1. ordered Sc0.75Al0.25N (Pm-3m), P = 8 GPa: r²SCAN (remark: without LO-TO splitting) maximum zone-center phonon frequency (no LO-TO splitting) 602 cm^-1
2. CrPt (P4/mmm): LDA (remark: not the ground state; doubtful; without LO-TO splitting) maximum zone-center phonon frequency (no LO-TO splitting) 220 cm^-1
3. AgAl3Zr4 (Pmmm): HSE06 (remark: without LO-TO splitting) maximum zone-center phonon frequency (no LO-TO splitting) 306 cm^-1
4. AsHg2I2 (P-1), P = 2 GPa: PET-MAD-S 1.6+D3(BJ) (machine-learned potential) (remark: without LO-TO splitting) maximum zone-center phonon frequency (no LO-TO splitting) 250 cm^-1
5. MnAl (P4/mmm), at 15 GPa: r²SCAN (remark: doubtful: the cell isn't fully relaxed; without LO-TO splitting) maximum zone-center phonon frequency (no LO-TO splitting) 387 cm^-1
6. Bi3Br2ISr6 (C2/m), biaxial ε∥ = +4.5%, (001) plane: HSE06 (remark: without LO-TO splitting) maximum zone-center phonon frequency (no LO-TO splitting) 123 cm^-1
7. AlGa2N4Sc (P2/m): r²SCAN (remark: without LO-TO splitting) maximum zone-center phonon frequency (no LO-TO splitting) 727 cm^-1
8. F4O2Rb2W (C2/m), with the lattice vectors of K2WO2F4: r2SCAN+D3(BJ) (remark: without LO-TO splitting) maximum zone-center phonon frequency (no LO-TO splitting) 893 cm^-1